First-principles data

Task: estimate the PET-OMat-S (machine-learned potential) result for the (11-20) surface of rhombohedral CoAg (No. 166) (slab thickness = 9.5 Å).
Answer: E_surf 1.01 J m-2